0.5 ML O(3-fold hollow)/Mo(110)-(2×1), surface Mo atom (bonded to O and 10 Mo, and to 2 C of the adsorbate; 1.1 Å below the adsorbate-free surface's top heavy atom; one of 2 alike) beside intact adsorbed 3-hexyne, coverage = 0.89/nm2 / r2SCAN+rVV10 (remark: a bond of the surface opens) / bond length Mo-O: 2.08 Å / shortest bond length Mo-Mo: 2.66 Å / longest bond length Mo-Mo: 3.15 Å / shortest bond length Mo-C (to the adsorbate): 2.26 Å / longest bond length Mo-C (to the adsorbate): 2.36 Å
hydroxylated α-Al2O3(0001), with 15.3 bridging OH per nm², Mo atom (in Cl3MoO; bonded to O and 3 Cl, and to 3 O of the surface) of the adsorbed product of the step O-H* + MoOCl4 → O-MoOCl3* + HCl, coverage 0.73 per nm² / r2SCAN+rVV10 (remark: the product may have lower forms) / bond length Mo-O: 1.67 Å / shortest bond length Mo-Cl: 2.41 Å / longest bond length Mo-Cl: 2.45 Å / shortest bond length Mo-O (to the surface): 1.88 Å / longest bond length Mo-O (to the surface): 2.32 Å / height above the adsorbate-free surface's top heavy atom: 1.6 Å
uncovered (111) face of In2O3 in its bixbyite form, Mo atom (in ClMoO2; bonded to 2 O and Cl, and to O of the surface) of the adsorbed product of the step MoO2Cl2 → MoO2Cl* + Cl*, coverage = 0.56/nm2 / r2SCAN+rVV10 (remark: the product may have lower forms) / bond length Mo-O: 1.74 Å / bond length Mo-Cl: 2.25 Å / bond length Mo-O (to the surface): 1.74 Å / height above the adsorbate-free surface's top heavy atom: 1.6 Å
bare Ir(111), Mo atom (in ClMoO2; bonded to 2 O and Cl, and to Ir of the surface) of the adsorbed product of the step MoO2Cl2 → MoO2Cl* + Cl*, coverage 0.98 per nm² / r2SCAN+rVV10 (remark: the product may have lower forms) / bond length Mo-O: 1.77 Å / bond length Mo-Cl: 2.26 Å / bond length Mo-Ir (to the surface): 2.46 Å / height above the adsorbate-free surface's top heavy atom: 2.2 Å
Ru(0001) slab with an ordered (2×2) overlayer of O adatoms in threefold hcp positions (¼ monolayer), Mo atom (in Cl3MoO; bonded to O and 3 Cl, and to O and Ru of the surface) of reacted MoOCl4 (split into Cl3MoO (on O and Ru) and Cl (on Ru)), coverage = 0.99/nm2 / r2SCAN+rVV10 (remark: other products may be lower) / bond length Mo-O: 1.67 Å / shortest bond length Mo-Cl: 2.30 Å / longest bond length Mo-Cl: 2.48 Å / bond length Mo-O (to the surface): 2.36 Å / bond length Mo-Ru (to the surface): 2.48 Å / height above the adsorbate-free surface's top heavy atom: 1.3 Å
amorphous SiO2 with 4.1 OH per nm², Mo atom (in Cl2MoO; bonded to O and 2 Cl, and to 2 O of the surface) of the adsorbed product of the step O-H* + O-MoOCl3* → (O)2MoOCl2* + HCl (earlier: MoOCl4 binds at O-H and loses Cl as HCl), coverage 0.69 per nm² / r2SCAN+rVV10 (remark: one small patch, and a learned potential made the glass; the surface is metastable, as it has a lower form; the product may have lower forms) / bond length Mo-O: 1.66 Å / shortest bond length Mo-Cl: 2.30 Å / longest bond length Mo-Cl: 2.37 Å / shortest bond length Mo-O (to the surface): 1.86 Å / longest bond length Mo-O (to the surface): 1.87 Å / height above the adsorbate-free surface's top heavy atom: 0.0 Å
gaseous dichlorodioxomolybdenum (MoO2Cl2), Mo atom (bonded to 2 O and 2 Cl), free molecule / r2SCAN+rVV10 / bond length Mo-O: 1.68 Å / bond length Mo-Cl: 2.25 Å